{"formula": "p(2×2) asymmetric-dimer reconstruction of clean Si(100)", "case": "Si atom (in Br3Si; bonded to 3 Br, and to Si of the surface) of reacted SiBr4 (split into Br3Si (on Si) and Br (on Si)), coverage 0.85 per nm²", "xc": "HSE06 ΔSCF on r²SCAN+rVV10 geometries", "remark": "not checked against measurements; other products may be lower", "core-level Si 2p3/2 binding-energy shift (relative to Si bonded to 4 Br in gaseous SiBr4) [eV]": -2.55}
{"formula": "one Ta atom on free-standing monolayer 1H-MoS2 with two neighbouring S vacancies in the upper face", "xc": "HSE06+rVV10 on r²SCAN+rVV10 geometries", "remark": "not checked against measurements; from below, a trap on the path costs more to leave; leaving the opening costs more", "barrier to pass through the sheet from where it lands (from above) [eV]": 2.90}
{"formula": "CHC(O)CHCO* fragmentation step giving OCCHCO* + CH* on an Co(0001) slab", "xc": "optB88-vdW//rev-vdW-DF2", "remark": "not checked against measurements", "reaction energy (each species adsorbed separately) [eV]": -0.33}
{"formula": "a-Al2O3 with a surface OH coverage of 7.2 per nm²", "case": "reaction O-H* + MoCl5 → O-MoCl4* + HCl at a full inhibitor layer of CF3C2H4SH (bound by CF3C2H4SH + OH* → C3H4SF3* + H2O; 2.7 per nm²), less one molecule per cell,, 1.11 nm² cell, gas at 10 Pa", "xc": "transition-state theory on optB88-vdW//r²SCAN+rVV10", "remark": "not checked against measurements; an unconfirmed saddle; one patch of a glass that a learned potential made; the slab has a lower form; with estimated vibrations", "log10 of the net rate per site in s⁻¹, ignoring competing reactions (250 °C)": -1.9, "log10 of the net rate per site in s⁻¹, ignoring competing reactions (400 °C)": 0.6, "log10 of the net rate per site in s⁻¹, ignoring competing reactions (550 °C)": 0.1}
{"formula": "HfZrO4", "sg": "Pc", "case": "nitrogen dopant on an oxygen site, polar orthorhombic phase, Hf and Zr in alternate (001) planes, charge +2, spin 1/2, on the O site with 2 Hf and 1 Zr at a mean 2.11 Å, about C1 symmetry, nucleus: Zr with 7 O at 2.02 to 2.45 Å, 3.25 Å from the atom with the most spin", "xc": "hybrid DFT (HSE06)", "remark": "the isotropic part lacks core polarization", "axial ⁹¹Zr hyperfine coupling b (A∥ = a + 2b) [MHz]": -2.20}
{"formula": "single gas-phase pair of neutral He and In atoms", "case": "lowest electronic state found, relative to the separate atoms", "xc": "scalar-relativistic ωB97M-V", "remark": "not checked against measurements", "interaction energy (0.3 Å apart) [eV]": 863.1, "interaction energy (0.35 Å apart) [eV]": 594.9, "interaction energy (0.4 Å apart) [eV]": 419.9, "interaction energy (0.45 Å apart) [eV]": 304.0, "interaction energy (0.5 Å apart) [eV]": 225.8, "interaction energy (0.6 Å apart) [eV]": 133.2}
{"formula": "gas-phase reaction GaH3(NCMe) → GaH3 + MeCN", "case": "NCMe: acetonitrile", "xc": "PBE0-D3(BJ)", "remark": "this method missed its lab check", "bond dissociation enthalpy at 298 K [kJ/mol]": 58.3, "reaction entropy at 298 K and 1 bar [J/(mol K)]": 118}
{"formula": "amorphous In-Ga-Zn-O (In:Ga:Zn = 1:3:6)", "case": "Zn atom (bonded to 5 O; 3.40 Å from the defect) at interstitial H (charge +1; as a hydroxyl; nearest metals Ga at 2.3 Å, Zn at 2.5 Å, In at 2.6 Å, In at 2.9 Å and Ga at 2.9 Å)", "xc": "DFT (r2SCAN)", "remark": "such values missed their lab check; a learned potential made the glass", "quadrupole coupling C_Q of ⁶⁷Zn [MHz]": 19.0, "field-gradient asymmetry η": 0.69}
{"formula": "H loss from cyclo[C(CH2CH3)CH2CH2CHCHCH]* to the surface, giving cyclo[C(CH2CH3)CH2CHCHCHCH]* + H*, on Ru(10-11)", "xc": "rev-vdW-DF2", "remark": "not checked against measurements", "reaction energy (each species adsorbed separately) [eV]": -0.65}
{"formula": "NiAl", "sg": "Pm-3m", "case": "under a constant hydrostatic pressure of 4 GPa, in tension along [111], other stresses relaxed, stress and strain counted from the hydrostatic state", "xc": "DFT (r2SCAN)", "remark": "past the first instability in r2SCAN", "volume change (at 15% tensile strain) [%]": 8.2, "volume change (at 17.5% tensile strain) [%]": 9.3, "volume change (at 20% tensile strain) [%]": 10.6, "volume change (at 22.5% tensile strain) [%]": 11.7, "volume change (at 25% tensile strain) [%]": 12.9, "volume change (at 27.5% tensile strain) [%]": 14.0}
{"formula": "complex of one oxygen vacancy and 2 hydrogen atoms near the a-HfO2/a-InGa3Zn2O8 interface", "case": "2.0 Å into the amorphous HfO2 from interface 1", "xc": "TASK", "remark": "one site in one model; shallow levels aren't counted; the passivant doesn't stay bonded at the defect; includes a wider rearrangement of the stack", "stable charge across the gap of amorphous InGa3Zn2O8 [e]": 4}
{"formula": "free-standing 2H-WSe2 monolayer with an adsorbed Sn atom", "xc": "hybrid DFT (HSE06)", "remark": "not checked against measurements", "binding energy of the free neutral atom to the sheet (positive if bound) [eV]": 0.61}
{"formula": "isolated slab with 6 metal-atom layers built from bulk P42/nmc HfO2 in the (101) orientation", "case": "indexed on a 3.6 × 3.6 × 5.2 Å cell, bare, doped with 1 La for Hf and 1 F for O per 45 Å² cell, dopants in the outermost cation layer", "xc": "one-shot HSE06 on r²SCAN+rVV10 orbitals and geometries", "remark": "not checked against measurements; the doped film is only metastable", "solution energy (taking up hexagonal La2O3 and HF and giving off monoclinic HfO2 and H2O) [eV per La]": -2.865}
{"formula": "3C-SiC", "case": "magnesium dopant on a silicon site, charge -2, no free-carrier scattering, 1e20 defects/cm³", "xc": "PBEsol (partly with r²SCAN force constants) + T-matrix and Boltzmann transport", "remark": "the same calculation in r2SCAN missed its lab check on dopants that give free carriers; the defect's scattering is probably a little low", "mean phonon-defect scattering rate from the force-constant change alone (2 THz) [ns⁻¹]": 0.081, "mean phonon-defect scattering rate from the force-constant change alone (3 THz) [ns⁻¹]": 0.42, "mean phonon-defect scattering rate from the force-constant change alone (4 THz) [ns⁻¹]": 1.7, "mean phonon-defect scattering rate from the force-constant change alone (6 THz) [ns⁻¹]": 31, "mean phonon-defect scattering rate from the force-constant change alone (8 THz) [ns⁻¹]": 120, "mean phonon-defect scattering rate from the force-constant change alone (12 THz) [ns⁻¹]": 60}
{"formula": "gaseous Mo(SiH3O)(OH)Cl2", "xc": "ωB97M-V//ωB97X-D3(BJ)", "remark": "the singlet is spin-contaminated, so the true gap may be twice this", "energy of the singlet relative to the triplet [kJ/mol]": 34.5}
{"formula": "H interstitial near the amorphous HfO2/amorphous In3GaZn2O8 interface", "case": "6.2 Å into the amorphous HfO2 from interface 2, bonded to 1 O at charge +1, bonded to 3 Hf at charge -1", "xc": "hybrid DFT (HSE06)", "remark": "one site in one model; one charge is only metastable; the H stays a proton, with its electrons on the stack's own atoms; a charge may be bound only by the small cell; this method missed its lab check; includes rebonding", "vertical level above valence band of amorphous In3GaZn2O8 (charge 0 to +1) [eV]": 2.79, "relaxation energy after the vertical transition (charge 0 to +1) [eV]": 3.10, "mass-weighted displacement ΔQ between the charge states (+1/0) [amu^½ Å]": 14.6}